Within PBEsol ΔSCF on r²SCAN+rVV10 geometries, a surface Co atom (bonded to 9 Co, and to C of the adsorbate; 0.1 Å above the adsorbate-free surface's top heavy atom; one of 3 alike) beside reacted COS (split into CO (on Co) and S (on Co)) on clean (0001) surface of cobalt (surface concentration Γ = 1.19 nm⁻²) (remark: its lab check passed, but had no case like this; other products may be lower; about the mean of a spin-split line) is found to have a core-level Co 2p3/2 binding-energy shift (relative to the substrate's own line) of -0.14 eV.